{"formula": "dissociative electron capture by gaseous IrF3Cl to give IrF2Cl + F⁻", "xc": "CCSD(T)//ωB97X-D3(BJ)", "remark": "not checked against measurements", "minimum energy thermochemically required for the reaction at 0 K [eV]": 0.06}
{"formula": "freestanding (001)-oriented HfO2 thin film 12 cation layers thick, cut from the ferroelectric orthorhombic Pca2_1 phase", "case": "polar axis c, with 2 H2O taken up on each face and 1 × (H⁺ taken off on the positive face and H⁺ added on the negative face) per 26 Å² cell", "xc": "one-shot HSE06 on r²SCAN+rVV10 orbitals and geometries", "remark": "not checked against measurements; sensitive to the arrangement of H; the k-mesh can miss a band edge", "electron affinity E_vac − EC (bulk EC, surface with positive bound polarization charge) [eV]": 0.83, "EA (bulk band edge, negative polar face) [eV]": -0.49}
{"formula": "BuNH2 adsorbed on dried amorphous SiO2, with strained, exposed Si and 1.4 free OH per nm²", "case": "coverage 0.69 per nm², intact", "xc": "HSE06-D3//r²SCAN+rVV10", "remark": "the same calculation in r2SCAN+rVV10 missed its lab check; one small patch, and a learned potential made the glass; the surface is metastable, as it has a lower form", "electronic adsorption energy ΔE_ads, exothermic negative [eV]": -2.14}
{"formula": "beta-Si3N4", "sg": "P63/m", "case": "interstitial N, charge +1, C1 symmetry", "xc": "HSE06 at r²SCAN's lattice", "remark": "the structure may be metastable in r2SCAN", "N-N bond distance at the defect site [Å]": 1.224}
{"formula": "polar orthorhombic (Pca21) ZrO2 with Sr on 3.12% of the cation sites and compensating vacancies on 1.56% of the O sites", "case": "(001) film at +2% biaxial strain, one quasi-random Zr31SrO63 cell, uniform polarization reversal through the tetragonal structure", "xc": "HSE06 on r²SCAN+rVV10 geometries", "remark": "the tetragonal structure is no minimum here, so the path may pass by others", "computed bandgap (at the transition state) [eV]": 5.26}
{"formula": "HfO2:Y (6.25 cat%) in the monoclinic P21/c phase with compensating V_O on 1.56% of sites", "case": "clamped to the polar phase's (001) plane at -1% biaxial strain, in its own lowest orientation, one quasi-random Hf30Y2O63 cell", "xc": "HSE06 on r²SCAN+rVV10 geometries", "remark": "not checked against measurements", "computed bandgap (counting any defect levels) [eV]": 5.15}
{"formula": "tetragonal STO", "case": "Al at the Ti position, charge +1, spin 1, about C1 symmetry, nucleus: Ti with 6 O at 1.84 to 2.14 Å, 2.14 Å from the atom with the most spin, mean of 2 alike", "xc": "HSE06 hybrid DFT", "remark": "some of the distortion may be the host's own", "principal value of A(⁴⁷Ti) with the smallest magnitude [MHz]": 1.12, "⁴⁷Ti hyperfine matrix eigenvalue with the second-largest absolute value [MHz]": 1.34, "largest-magnitude principal value of the ⁴⁷Ti hyperfine tensor [MHz]": 1.38, "core-polarization contribution to the ⁴⁷Ti isotropic hyperfine coupling [MHz]": -0.45}
{"formula": "amorphous InZnO_x (In/Zn = 1/1)", "case": "O atom (bonded to 2 In and 2 Zn; 3.01 Å from the defect) at interstitial H (charge -1; as a hydroxyl; nearest metals Zn at 2.3 Å, In at 2.5 Å, In at 2.6 Å, In at 2.8 Å and In at 2.8 Å)", "xc": "r2SCAN meta-GGA", "remark": "not checked against measurements; a learned potential made the glass; metals trap two of the electrons, and in HSE06 such forms are almost never as stable as charge +1; includes a lasting rearrangement of the glass; without the cell's charged background, about 0.2 eV higher per unit of positive charge; with the core hole its sign may differ", "O 1s binding energy shift in the initial-state approximation, relative to the O mean in the pristine film [eV]": -0.40, "initial-state contribution to the O 1s binding energy shift, referenced to the same atom with no defect present [eV]": -0.32}
{"formula": "gaseous Sn(acac)2", "case": "name: bis(acetylacetonato)tin", "xc": "ωB97X-D3(BJ)", "zero-point energy correction [eV]": 6.157}
{"formula": "atomic nitrogen (one atom) on a free-standing pristine two-layer sheet of hexagonal SiO2", "xc": "r²SCAN+rVV10", "remark": "barely checked against measurements; a lower state that displaces an atom of the sheet isn't counted", "adsorption energy E_ads at the most favourable site (referenced to the free atom, positive means bound) [eV]": 0.26, "energy relative to ½ N2 (at its deepest site) [eV]": 4.51}
{"formula": "SiH2(NEt2)2 adsorbed on hydroxylated bixbyite Y2O3(111), with 3.1 bridging OH per nm²", "case": "coverage 0.52 per nm², intact", "xc": "HSE06-D3//r²SCAN+rVV10", "remark": "not checked against measurements", "electronic adsorption energy ΔE_ads, exothermic negative [eV]": -2.40}
{"formula": "amorphous InZnO_x (In/Zn = 2/1)", "case": "O atom (bonded to 1 In and 3 Zn; 2.97 Å from the defect) at an O vacancy holding one H (charge +1; as H on metal; the missing O was bonded to 2 In and 2 Zn; nearest metals In at 2.1 Å, Zn at 2.2 Å, Zn at 2.6 Å, In at 2.6 Å and Zn at 3.3 Å)", "xc": "HSE06 on r²SCAN geometries", "remark": "such values missed their lab check; a learned potential made the glass", "electric quadrupole coupling constant C_Q of the O-17 nucleus [MHz]": -0.89}